Calculated properties

## Cd2Zn4TeSSe4 (space group P1)
LDA results
hole effective mass mh* harmonically averaged over directions: 0.193 mₑ
mixing enthalpy with respect to Cm CdZn2SSe2 and Cm CdZn2TeSe2: 6.849 meV per atom

## CaSr2Br6 (space group R-3m)
r²SCAN+rVV10 results
hole effective mass mh* harmonically averaged over directions: 1.170 mₑ

## Al2Hf2O7 (space group C2/m)
r²SCAN+D3(BJ)-ATM results
hole effective mass mh* harmonically averaged over directions: 1.669 mₑ

## KMg2Cd2Sb3 (space group R-3m)
LDA results
remark: doubtful: the gap is so narrow that the bands may be inverted
hole effective mass mh* harmonically averaged over directions: 0.071 mₑ

## BeCd3SeTe3 (space group Pmm2)
PBEsol results
hole effective mass mh* harmonically averaged over directions: 0.179 mₑ
Hill-averaged shear modulus GH: 17.18 GPa
Young's modulus (Voigt–Reuss–Hill average): 46.00 GPa
ν_VRH: 0.339
polycrystalline longitudinal elastic wave velocity vl: 3.508 km/s

## PtSeO4 (space group I-4)
TM results
hole effective mass mh* harmonically averaged over directions: 2.428 mₑ

## Fr2In2I3Br (space group Pm)
mTASK results
remark: doubtful
hole effective mass mh* harmonically averaged over directions: 1.258 mₑ

## BaAgAuSiSe4 (space group C2)
TM results
hole effective mass mh* harmonically averaged over directions: 0.384 mₑ

## Mn2CdHgS3Se (space group Pm)
EV93 results
remark: not the ground state
hole effective mass mh* harmonically averaged over directions: 0.369 mₑ
largest single-site spin moment (m_max): 4.368 Bohr magnetons

## BaW2Se6 (space group C2/m)
r2SCAN results
remark: doubtful
hole effective mass mh* harmonically averaged over directions: 0.693 mₑ

## Cs2PbZnF6 (space group Fm-3m)
LAK results
hole effective mass mh* harmonically averaged over directions: 0.878 mₑ

## CaRhO6I (space group P312)
mTASK results
remark: doubtful
hole effective mass mh* harmonically averaged over directions: 3.340 mₑ

## Ag2ScInBr6 (space group R3)
r2SCAN results
hole effective mass mh* harmonically averaged over directions: 1.435 mₑ

## Na3VS2Se2 (space group Cmm2)
PBEsol results
remark: doubtful
hole effective mass mh* harmonically averaged over directions: 4.147 mₑ

## Si5Sn (space group P3m1)
r2SCAN results
remark: doubtful: the gap is so narrow that the bands may be inverted
hole effective mass mh* harmonically averaged over directions: 0.194 mₑ

## Al3Ga5Si4O20 (space group P1)
r2SCAN results
remark: doubtful
hole effective mass mh* harmonically averaged over directions: 2.866 mₑ